{"formula": "baddeleyite-type HfO2", "case": "Mo substitutional on Hf, charge +2", "xc": "r²SCAN", "on-site spring constant k_min of molybdenum in the most compliant direction [eV/Å²]": 32.4, "on-site force constant of Mo along the intermediate principal axis [eV/Å²]": 34.5, "maximum principal value of the onsite force-constant tensor Φii of the molybdenum atom [eV/Å²]": 36.5}
{"formula": "Sb single atom on freestanding 1H-MoS2 (monolayer) with a 21.8° tilt grain boundary of 5-7 dislocation cores and S-S bonds", "case": "at the transition state for passing through", "xc": "r2SCAN+rVV10", "perpendicular distance from the mid-plane of the sheet [angstrom]": 0.71, "Bader charge of Sb [e]": 1.01, "atomic moment of antimony by Hirshfeld analysis [μB]": 0.06, "total magnetization [μB]": 1, "shortest Sb-S distance [angstrom]": 2.36, "shortest Sb-Mo distance [angstrom]": 2.70}